First-principles data

crystal, symmetry, system, functional, remark, transition level above valence band (+1/-1) [eV], transition level below conduction band (+1/-1) [eV]
gallium selenide Ga₇Se₁₀, No. 155, "I_{Se}, site 9d at 0.59 0 0", r2SCAN+rVV10 with HSE06 band edges, further charges may be stable, 1.92, 0.63
spinel Er₂MgSe₄, -, Hᵢ, HSE06, 4f levels left out, 1.44, 0.74